{"compound": "TlBiSe2", "space_group": "R-3m", "method": "hybrid DFT (HSE06)", "computed minimum vertical gap between the valence and conduction bands [eV]": 0.60, "computed band-gap energy (incl. SOC) [eV]": 0.00}
{"compound": "Na₂ZrS₃", "space_group": "C2/m", "method": "r2SCAN+rVV10", "shear modulus of elasticity [GPa]": 33, "Young's modulus E [GPa]": 82}
{"compound": "NaNdTi₂O₆", "space_group": "Pmn2₁", "method": "HSE06+D3", "remark": "4f levels left out", "computed minimum vertical gap between the valence and conduction bands [eV]": 3.92, "computed band-gap energy (incl. SOC) [eV]": 3.89}
{"compound": "Sc₄SiSe₃", "space_group": "I4/mmm", "method": "r2SCAN+rVV10", "shear modulus of elasticity [GPa]": 58, "Young's modulus E [GPa]": 142}